First-principles data

| Compound | Symmetry | Functional | Remark | Photon energy hν at the 1 per micron onset of direct absorption [eV] | Computed energy difference ΔE (absorption onset minus band gap) [eV] | Photon energy hν at the 10 per micron onset of direct absorption [eV] | α_dir(589 nm) [per μm] | Ideal solar cell efficiency for a 0.5 μm thick absorber with direct absorption only [%] |
|---|---|---|---|---|---|---|---|---|
| CdO8Ra3Si2 | P-3m1 | r2SCAN shifted to the HSE06 gap | - | 5.87 | 0.90 | 6.29 | 0.00 | 0.0 |
| CaH4N12P6 | Cmce | r2SCAN shifted to the HSE06 gap | - | 5.83 | 0.16 | 6.86 | 0.00 | 0.0 |
| C5H11NO | P21/c | r2SCAN+rVV10 shifted to the HSE06 gap | - | 6.85 | 0.03 | 7.15 | 0.00 | 0.0 |
| C16H18N2O3S | P-1 | r2SCAN+rVV10 shifted to the HSE06 gap | - | 3.50 | 0.03 | 3.69 | 0.00 | 1.2 |
| Ga7InO12 | P-1 | r2SCAN shifted to the HSE06 gap | - | 4.08 | 0.14 | 5.21 | 0.00 | 0.0 |
| KHoZnSe3 | Cmcm | r2SCAN+rVV10 shifted to the HSE06 gap | 4f levels left out | 3.18 | 0.19 | 3.69 | 0.00 | 2.7 |
| CdNa2S4Th | P2/m | r2SCAN shifted to the HSE06 gap | - | 3.52 | 0.60 | 3.95 | 0.00 | 1.2 |
| Cl3F | Cmc21 | r2SCAN+rVV10 shifted to the HSE06 gap | - | 4.17 | 0.37 | 4.52 | 0.00 | 0.0 |